formula, symmetry, system, functional, result
Ca7Cd4Sb4Te5, R-3m, -, r2SCAN+rVV10, mass density 5.08 g cm⁻³; energy relative to competing phases 6 meV atom⁻¹; cohesive energy per atom 3.46 eV atom⁻¹
Nd₄TeSe₅, "I4̄, no. 82", -, r²SCAN, mass density 6.56 g cm⁻³; energy relative to competing phases 46 meV atom⁻¹
K₂Na₂GaVN₄, "P2₁/c, no. 14", -, r²SCAN, mass density 3.25 g cm⁻³; energy relative to competing phases 23 meV atom⁻¹; cohesive energy per atom 3.58 eV atom⁻¹
Cu₃AuSn, "P2₁3, no. 198", -, r²SCAN, mass density 10.74 g cm⁻³; energy relative to competing phases 176 meV atom⁻¹; cohesive energy per atom 3.55 eV atom⁻¹; N(E_F) 0.39 per eV per atom
In8Ge7O24(CO4), Cm, no spin, r²SCAN, mass density 5.69 g cm⁻³; cohesive energy per atom 4.77 eV atom⁻¹
CsAgUSe3, Cmcm, -, r2SCAN+rVV10, mass density 6.59 g cm⁻³; energy relative to competing phases -47 meV atom⁻¹; cohesive energy per atom 4.32 eV atom⁻¹
BaLaPt₂Si₆, "Amm2, no. 38", -, r²SCAN, mass density 7.30 g cm⁻³; energy relative to competing phases 6 meV atom⁻¹; cohesive energy per atom 5.30 eV atom⁻¹; N(E_F) 0.29 per eV per atom
Cd₃ZnO₄, "R3̄m, no. 166", -, r2SCAN+rVV10, mass density 8.05 g cm⁻³; energy relative to competing phases 50 meV atom⁻¹; cohesive energy per atom 3.48 eV atom⁻¹
Ni₃Al₂Te, "R3̄m, no. 166", -, r²SCAN, mass density 7.14 g cm⁻³; energy relative to competing phases 104 meV atom⁻¹; cohesive energy per atom 4.33 eV atom⁻¹; N(E_F) 0.43 per eV per atom
Cr2Zr2TiO12, P-1, -, r²SCAN, mass density 3.92 g cm⁻³; energy relative to competing phases 67 meV atom⁻¹; cohesive energy per atom 6.01 eV atom⁻¹
BaZr₂Si₂O, "Pmmn, no. 59", -, r²SCAN, mass density 5.78 g cm⁻³; energy relative to competing phases 138 meV atom⁻¹; cohesive energy per atom 5.75 eV atom⁻¹; N(E_F) 0.55 per eV per atom
Zr₄Co₇Sn₄, "I4̄2m, no. 121", -, r²SCAN, mass density 8.60 g cm⁻³; energy relative to competing phases 20 meV atom⁻¹; cohesive energy per atom 4.98 eV atom⁻¹; N(E_F) 0.44 per eV per atom